{"compound": "Ti3N2(11-26)", "space_group": "R-3c", "method": "DFT (PBEsol)", "γ_surf [J m⁻²]": 2.61}
{"compound": "ordered AgGaSe1.5S0.5", "space_group": "C2", "method": "HSE06 hybrid DFT", "theoretical smallest direct band-gap energy Eg,dir [eV]": 1.65}
{"compound": "Ge3As2P", "space_group": "C2/m", "system": "(20-1) surface", "method": "r2SCAN+rVV10", "E_vac − E_VBM [eV]": 5.21}
{"compound": "Mg2HgSe3", "space_group": "Cmc21", "system": "(010) surface", "method": "r2SCAN meta-GGA", "γ_surf [J m⁻²]": 0.37}
{"compound": "lutetium pyrosilicate (Lu2Si2O7)", "space_group": "C2/m", "method": "DD-RSH-CAM with spin-orbit coupling", "theoretical energy by which the lowest direct gap exceeds the band gap with the DD-RSH-CAM functional [eV]": 0.00}
{"compound": "AuGeTe", "space_group": "P213", "method": "r2SCAN meta-GGA", "B0 [GPa]": 78}
{"compound": "Ba2HoNbO6", "space_group": "Fm-3m", "method": "r2SCAN0", "clamped-ion dielectric permittivity ε(∞)": 4.02, "frequency of the lowest Γ-point optical mode [1/cm]": -56, "max. Gamma-point phonon frequency (incl. LO/TO splitting) [1/cm]": 844}
{"compound": "PmMg(1 0 0)", "space_group": "Pm-3m", "method": "r2SCAN meta-GGA", "γ_surf [J m⁻²]": 0.96}
{"compound": "Na2Ni3O6", "space_group": "C2/m", "method": "r2SCAN+U", "B0 [GPa]": 112}
{"compound": "Sc3In2Te6", "space_group": "C2/m", "method": "the Boltzmann equation for a metal (on r2SCAN's electron-phonon coupling, with PBEsol's spin-orbit correction)", "electronic mean free path ℓ at room temperature from r²SCAN, with any spin–orbit coupling correction included [nm]": 5.6, "phonon contribution to the electrical resistivity at room temperature at the r2SCAN level, with any spin-orbit coupling (SOC) correction included [micro-ohm cm]": 100.00, "line resistivity at 8 nm linewidth and 300 K (square cross-section, r2SCAN with any spin-orbit coupling correction) [micro-ohm cm]": 130.0, "r2SCAN Drude scattering time τ of electrons at room temperature, including any SOC correction [fs]": 10.7, "r2SCAN electrical resistivity anisotropy ratio (max/min, including any SOC correction)": 1.17, "minimum over directions of the phonon-limited resistivity ρ at room temperature (r2SCAN, with SOC correction if any) [micro-ohm cm]": 91.06}
{"compound": "calcium stannate (CaSnO3)", "space_group": "Pnma", "system": "(0 0 1) surface plane", "method": "r2SCAN meta-GGA", "γ_surf [J m⁻²]": 1.44}
{"compound": "Cu2CoSiO5", "space_group": "C2/m", "method": "r2SCAN+U", "theoretical bandgap energy [eV]": 1.84}
{"compound": "CuAlSiO4", "space_group": "R3c", "method": "TASK", "theoretical energy difference ΔEg between the smallest direct and fundamental band gaps in TASK [eV]": 0.00}
{"compound": "Sr9Bi3N2", "space_group": "P-3m1", "method": "r2SCAN+rVV10, for the best-conducting or the mean polarisation", "remark": "above a zero of ε1 at 0.79 eV that is too damped to count", "energy ħω_pl of the lowest plasma resonance (highest-conductivity or mean polarisation) [eV]": 9.94}
{"compound": "yttrium indium oxide (YInO3)", "space_group": "Pnma", "method": "r2SCAN meta-GGA", "high-frequency dielectric constant ε∞ (r2SCAN)": 4.22}
{"compound": "Al2SiTe", "space_group": "I-42d", "method": "r2SCAN+rVV10", "theoretical smallest direct band-gap energy Eg,dir [eV]": 1.23}
{"compound": "La3PbO", "space_group": "Pm-3m", "method": "r2SCAN meta-GGA", "B0 [GPa]": 72}
{"compound": "Tl3ScSe3", "space_group": "P21/m", "system": "(201) surface", "method": "r2SCAN+rVV10", "γ_surf [J m⁻²]": 0.27}
{"compound": "cubic hafnium(IV) nitride", "method": "derived from AMSET without the carriers' screening of phonons (r2SCAN's bands fitted to HSE06's, with spin-orbit coupling), and from the phonons' Boltzmann equation (r2SCAN)", "ZT_max (n-type, T = 600 K, κph scaled from 300 K)": 0.125}
{"compound": "La2ZnFeO6", "space_group": "C2/m", "method": "r2SCAN meta-GGA", "highest magnetic moment on any atom [Bohr magnetons]": 3.12, "Js [T]": 0.00, "energy of the lowest non-ferromagnetic order relative to the ferromagnetic state [meV per magnetic atom]": -2}
{"compound": "BeGeSbP", "space_group": "Cc", "method": "HSE06 hybrid DFT", "theoretical smallest direct band-gap energy Eg,dir [eV]": 1.18}
{"compound": "AgZnInSe3", "space_group": "Cm", "system": "(112) surface", "method": "r2SCAN+rVV10", "γ_surf [J m⁻²]": 0.49}
{"compound": "BaTaO3", "space_group": "Pm-3m", "method": "r2SCAN meta-GGA", "ρλ figure of merit [10⁻¹⁶ Ω m²]": 15.1, "(ρλ)_min (best transport axis) [10⁻¹⁶ Ω m²]": 15.1, "resistivity × electron MFP, worst axis [10⁻¹⁶ Ω m²]": 15.1, "transport spin polarisation Pt (negative for minority spin) [%]": 0.00}
{"compound": "Ca3Ta2O8(1 0 0)", "space_group": "I4_1/a", "method": "r2SCAN meta-GGA", "γ_surf [J m⁻²]": 0.92}